First-principles data

## amorphous indium-zinc oxide (2:1 In:Zn), In atom (neighbours O at 2.03, 2.06, 2.12 and 2.14 Å; nearest metal Zn at 3.16 Å), defect-free, melt-quenched sample 5
r2SCAN ΔSCF results
remark: not checked against measurements; a learned potential made the glass
In 3d XPS binding energy shift vs. the mean over In atoms in the defect-free film: 0.58 eV

## SiH$_{3}$SiH$_{2}$ adsorbed on Si-terminated NbSi$_{2}$(10$\bar{1}$2) precovered with 16.3 F per nm², 1.53 nm² surface supercell
rev-vdW-DF2 results
remark: the surface itself rearranges; an adsorbed state may be short-lived; the layer has a lower arrangement that the search missed; may include a further rebuilding of the surface
net Bader charge of the adsorbate: 0.38 e
adsorbate-induced work function change: -0.22 eV
top harmonic vibrational frequency of the adsorbed species: 2208 1/cm

## C interstitial near the nitrided SiO$_{2}$/4H-SiC interface on the polar faces, 0.6 Å into the amorphous SiO2 from interface 2, the C face, (000-1), of 4H-SiC against nitrided SiO2, bonded to 1 N + 1 O + 1 Si at charge +2, bonded to 1 N + 1 O + 2 Si at charge -2
HISS results
remark: one site in one model; one charge is only metastable; includes a wider rearrangement of the stack; its depth differs with its charge; the same calculation in HSE06 missed its lab check
E$_{t}$ − E$_{v}$ (+1/0), 4H-SiC: -0.25 eV

## Cu (space group Fm$\bar{3}$m, no. 225), Al_Cu–Co_Cu defect pair, supercell size: 108 sites
DFT-r2SCAN results
remark: not checked against measurements; a lower filling of the d orbitals may be missing; only an order of magnitude, with no vibrational entropy
base-10 logarithm of the mass-action constant for pair formation at 100 °C (dilute solution, concentrations per host atom): 1.9
base-10 logarithm of the mass-action constant for pair formation at 400 °C (dilute solution, concentrations per host atom): 1.8